Task: estimate the B3PW91 result for a substitutional Ge impurity at the P site (Ge$_{\mathrm{P}}$) (site 1 of 2) in monoclinic Al$_{2}$NP [Cm] (1-in-8 replacement) (remark: doubtful: a missing or small moment may come from starting with too little spin, or none).
Answer: theoretical max. energy gap near E$_{F}$ 0.810 eV, M$_{tot}$ per cell 0.000 μB and maximum spin magnetic moment on a single atom 0.000 μB

Q: What does HISS give for a free-standing 2D crystal of monoclinic HfVS$_{2}$Se$_{2}$ [Pm] (thickness of 2 layers)?
A: The density of states N(E) averaged over approximately E$_{F}$ ± 0.2 eV is 0.208 states/eV per atom, the spin polarization ratio near the Fermi energy is 47.07 % and the maximum spin magnetic moment on a single atom is 1.714 μB.